Calculated properties

crystal & system & theory & remark & coating-induced work function change [eV] \\
\hline
(111) face of bare iridium & ordered monolayer of the carboxylic acid C3H6O2 (R-COOH → RCOO* + ½ H2, R = ethyl), 5.24 molecules/nm², 1 per cell & optB88-vdW on rev-vdW-DF2 geometries & this kind of calculation missed its lab check; such changes were mostly too negative; noisy by about 0.05 eV & -2.23 \\